Task: estimate the dielectric-dependent r2SCAN hybrid on r2SCAN geometries result for Lomer edge dislocation with an As interstitial in Si (Fd$\bar{3}$m) (Burgers vector 1/2⟨110⟩, line along ⟨110⟩, glide plane (001), core structure: 5/7 ring, one defect per 15.4 Å of line) (remark: the same calculation in r2SCAN missed its lab check; the crystal between the cell's cores is strongly sheared).
Answer: binding energy to the dislocation (positive if they attract, Fermi level at mid-gap, charge -1 at the core and 0 in the bulk) 3.26 eV

Task: estimate the dielectric-dependent r2SCAN hybrid on r2SCAN geometries result for As on Ga's site at the Ga core of the perfect 60° dislocation in GaAs (F-43m) (Burgers vector 1/2⟨110⟩, line along ⟨110⟩, glide plane (111), core structure: glide set, with a 5/7 ring and a single period, one defect per 16.0 Å of line) (remark: the same calculation in r2SCAN missed its lab check in Si).
Answer: binding energy to the dislocation (positive if they attract, Fermi level at mid-gap, charge 0 at the core and +1 in the bulk) 2.40 eV

Q: What does HSE06 on r2SCAN geometries give for Mg on Si's site at the C core of the basal 90° Shockley partial in SiC (P63mc) (4H polytype, Burgers vector 1/3⟨1-100⟩, line along ⟨11-20⟩, glide plane (0001), core structure: glide set, with the single-period reconstruction, one defect per 12.3 Å of line) (remark: the same calculation in r2SCAN missed its lab check in Si)?
A: The binding energy to the dislocation (positive if they attract, Fermi level 0.51 eV above the valence band) is 2.13 eV and the binding energy to the dislocation (positive if they attract, Fermi level 2.61 eV above the valence band) is 0.98 eV.